Simulation summary

When V4AgTe8 (space group I-4m2, tetragonal) is calculated with DFT-r2SCAN, the a-axis lattice constant is 7.881 Å and the c is 11.15 Å. We ran DFT-r2SCAN on the (110) surface of Rh4CoNi5 (space group C2/m) (10.5 Å film) and found that its net magnetization is 1.04 μB/atom. We ran DFT-HSE06 on LaThPt4Si4 (space group C2/m, monoclinic) and found that its D(E) averaged from about 0.4 eV below to about 0.4 eV above E_F is 0.415 states/eV per atom. We ran DFT-PBEsol on a neutral vacancy on the Hf sublattice (site 3 of 4) in Hf3TiC2N2 (space group C2/m, monoclinic) (relative to the pure elements, supercell of 48 atoms) and found that its defect formation enthalpy ΔH_f is 3.31 eV.